perovskite SrZrO3 with 1 Zn for Zr and 2 La for Sr in 8 formula units, lowest arrangement found, stress-free, space group P1, pseudocubic axes a ≤ b ≤ c / PBEsol on r2SCAN+rVV10 geometries (remark: not checked against measurements) / a-axis Born effective charge averaged over the Zr atoms: 5.71 e / average Born effective charge of Zr along the b axis: 5.72 e / mean Born effective charge Z*_cc of Zr: 5.75 e / a-axis Born effective charge averaged over the Zn atoms: 2.71 e / average Born effective charge of Zn along the b axis: 2.69 e / mean Born effective charge Z*_cc of Zn: 2.59 e